First-principles data

Within r2SCAN+rVV10 with HSE06 band edges, a fcc Pt(100)/tetragonal NiSi₃P₄(100) Schottky contact (remark: this method failed a lab check: a barrier's change between two metals on one substrate) is found to have an electron barrier of 0.588 eV and a hole barrier of 0.325 eV.

Pnma NiSi(001) on P42/mnm TiO2(100) was studied in r2SCAN+rVV10 with HSE06 band edges (remark: this method failed a lab check: a barrier's change between two metals on one substrate), where its electron barrier equals 0.479 eV and its hole barrier equals 2.90 eV.

an anti-ThCr2Si2-type Gd₂BiO₂(101)/orthorhombic AlGaN₂(100) [wurtzite (11-20)] Schottky contact was studied in r2SCAN+rVV10 with HSE06 band edges (remark: this method failed a lab check: a barrier's change between two metals on one substrate; 4f levels left out), where its electron barrier equals 1.21 eV and its hole barrier equals 3.18 eV.

the CdSe(000-1)/TaSi₂ interface was studied in r2SCAN with HSE06 band edges (remark: this method failed a lab check: a barrier's change between two contacts on one III–V crystal; this method failed a lab check: a barrier's change between two nitrides or other such compounds on Si or Ge), where its electron barrier equals -0.113 eV and its hole barrier equals 1.53 eV.

Within r2SCAN+rVV10 with HSE06 band edges, a L10 MnPt(101)/tetragonal GeO₂(100) Schottky contact (remark: this method failed a lab check: a barrier's change between two metals on one substrate) is found to have an electron barrier of 1.18 eV and a hole barrier of 2.57 eV.

Within r2SCAN+rVV10 with HSE06 band edges, a fcc Rh(111)/1:2 ordered perovskite Ba₃MgNb₂O₉(11-20) Schottky contact (remark: this method failed a lab check: a barrier's change between two metals on one substrate) is found to have an electron barrier of 0.830 eV and a hole barrier of 3.43 eV.

an orthorhombic PtSi(100)/enargite Cu₃AsS₄(010) Schottky contact was studied in r2SCAN+rVV10 with HSE06 band edges (remark: this method failed a lab check: a barrier's change between two metals on one substrate), where its electron barrier equals 0.509 eV and its hole barrier equals 0.461 eV.

Within r2SCAN with HSE06 band edges, the In₂AsP(110)/TaC interface (remark: this method failed a lab check: a barrier's change between two contacts on one III–V crystal; this method failed a lab check: a barrier's change between two nitrides or other such compounds on Si or Ge) is found to have an electron barrier of -0.225 eV and a hole barrier of 0.975 eV.